When CdI2-type SiS2 (P-3m1) is calculated with r2SCAN+D4, the density is 2.78 g/cm³ and the energy above competing phases is 103 meV/atom. Experiment gives SiS2 (Ibam) a density of 2020 kg/m³ (298 K). When Zn2HfSnN4 (Pc) is calculated with DFT-PBEsol, the density is 7.55 g/cm³ and the energy above competing phases is 51 meV/atom. When YMg$_3$Hf$_{12}$C$_4$N$_{12}$ (Im$\bar{3}$m) is calculated with DFT-r2SCAN, the density is 11.11 g/cm³, the energy above competing phases is 16 meV/atom, the cohesive energy is 7.08 eV/atom and the states at Fermi level is 0.13 per eV per atom. When Li2BeSiO4 (C2221) is calculated with DFT-r2SCAN, the density is 2.65 g/cm³, the energy above competing phases is 7 meV/atom and the cohesive energy is 5.70 eV/atom. As measured, Li2BeSiO4 (liberite, Pc) has a density of 2.69 g/cm³. We ran DFT-r2SCAN on ZrTi (P-6m2) and found that its density is 5.64 g/cm³, its energy above competing phases is 100 meV/atom, its cohesive energy is 5.09 eV/atom and its states at Fermi level is 0.87 per eV per atom. When cesium telluride (Cs$_2$Te) (Pnma) is calculated with r2SCAN+rVV10, the density is 4.48 g/cm³, the energy above competing phases is -163 meV/atom and the cohesive energy is 2.61 eV/atom. In experiments on Cs2Te (Pnma), the density is 4.3 g/cm³ (pycnometric). We ran DFT-r2SCAN on ScZr$_2$N$_2$ (Immm) and found that its density is 5.84 g/cm³, its energy above competing phases is 106 meV/atom, its cohesive energy is 6.59 eV/atom and its states at Fermi level is 0.57 per eV per atom. We ran r2SCAN+rVV10 on SbAsSe$_3$ (P2$_1$/c) and found that its density is 5.23 g/cm³, its energy above competing phases is 19 meV/atom and its cohesive energy is 2.99 eV/atom. We ran DFT-r2SCAN on CuCoO$_2$ (P6$_3$/mmc) and found that its density is 6.56 g/cm³, its energy above competing phases is -57 meV/atom and its cohesive energy is 4.69 eV/atom. We ran DFT-r2SCAN on YGaAs$_2$ (Pna2$_1$) and found that its density is 5.41 g/cm³, its energy above competing phases is 272 meV/atom and its cohesive energy is 4.04 eV/atom. When LiNi6O7 (R-3) is calculated with r2SCAN+U, the density is 6.25 g/cm³, the energy above competing phases is 22 meV/atom and the states at Fermi level is 0.12 per eV per atom. We ran r2SCAN+rVV10 on CsBaP (P4/nmm) and found that its density is 4.00 g/cm³, its energy above competing phases is 49 meV/atom and its cohesive energy is 3.06 eV/atom. We ran r2SCAN+rVV10 on HfZrAsTe (R3m) and found that its density is 8.92 g/cm³, its energy above competing phases is 105 meV/atom, its cohesive energy is 5.58 eV/atom and its states at Fermi level is 0.60 per eV per atom. When BaBi$_2$O$_6$ (P$\bar{3}$1m) is calculated with r2SCAN+rVV10, the density is 6.96 g/cm³, the energy above competing phases is 8 meV/atom and the cohesive energy is 4.23 eV/atom. We ran DFT-r2SCAN on Ti$_6$Fe$_7$ (R$\bar{3}$) and found that its density is 6.85 g/cm³, its energy above competing phases is 38 meV/atom, its cohesive energy is 4.86 eV/atom and its states at Fermi level is 0.25 per eV per atom. We ran DFT-r2SCAN on La$_3$CuO (Pnma) and found that its density is 6.74 g/cm³, its energy above competing phases is 12 meV/atom, its cohesive energy is 4.99 eV/atom and its states at Fermi level is 0.63 per eV per atom.